Simulation summary

According to r²SCAN, Mo substituting for Ni in 2H-BaNiO3 (space group P63/mmc) (25% Mo) has a cell spin magnetic moment of 2 μB and a maximum site-projected spin moment of 1.527 μB.